Calculated properties

Compound, Case, Theory, Remark, Q_Bader of O (ground state) [e], "Bader atomic charge q(O) in the core-hole final state, hole charge counted [e]"
"silanol-terminated SiO2 (α-cristobalite, (101) face) with 4.9 single ≡Si–OH sites per nm²", "surface O atom (bonded to H and Si, and to Zr of the adsorbate; level with the adsorbate-free surface's top heavy atom) beside the adsorbed product of the step O-ZrCl3* + H2O → O-ZrCl2(OH)* + HCl (earlier: ZrCl4 binds at O-H and loses Cl as HCl), surface coverage 0.61 nm⁻²", r2SCAN on r2SCAN+rVV10 geometries, the product may have lower forms, -1.45, -1.03